Computed values

Calculations on a (001) surface slab of ZrTiSn (~8 Å thick, indexed on the ordered crystal's axes, outermost Sn replaced by Si) with DFT-LDA yield an E_vac − EF of 3.78 eV.
With HSE06 hybrid DFT, we obtain for an ordered Hf₀.₅Ti₀.₅Ni(010) slab in P2₁/m, No. 11 (t_film = 4.0 Å) an E_vac − EF of 4.18 eV.
Calculations on the (11-20) surface of Ti2VMoC4 in R3m (7.5 Å film) with HSE06 hybrid DFT yield an E_vac − EF of 3.97 eV.
With HSE06 hybrid DFT, we obtain for a Fe₅Co₃PdNi(110) slab in P4mm, No. 99 (t_film = 3.8 Å) an E_vac − EF of 4.69 eV.
Calculations on a Heusler TiFe₂Si(110) slab (t_film = 8.0 Å) with r²SCAN+rVV10 yield an E_vac − EF of 4.44 eV.
With optPBE-vdW, we obtain for a Pt₂NiCu₃(001) slab in I4₁/amd, No. 141 (t_film = 22.0 Å) an E_vac − EF of 5.45 eV.
Calculations on a (11-20) film of Pt7Ni2 (about 7 Å thick ({211} on the underlying cubic axes), with Ir for the outermost Pt) with DFT (PBEsol) yield an E_vac − EF of 5.49 eV.
With N12-SX, we obtain for a (101̄0) surface slab of CaAuSb (~8 Å thick, outermost Au replaced by In) (remark: doubtful: this k-mesh is coarse for a metal) an E_vac − EF of 4.47 eV.
Calculations on the (11-20) surface of Zr4RuAlC2 in P-6m2 (8.1 Å film) with r²SCAN+SOC yield an E_vac − EF of 3.09 eV.
Calculations on a Mg₂RhSi(101̄0) slab in P6₃/mmc, No. 194 (t_film = 3.6 Å) with HSE06 hybrid DFT (remark: doubtful) yield an E_vac − EF of 2.81 eV.
Calculations on a TiRu₅Al₄(110) slab in P4/mmm, No. 123 (t_film = 4.2 Å) with DFT (PBEsol) yield an E_vac − EF of 4.78 eV.
With N12, we obtain for a LaPtAs(112̄0) slab in P6̄m2, No. 187 (t_film = 10.8 Å) an E_vac − EF of 3.31 eV.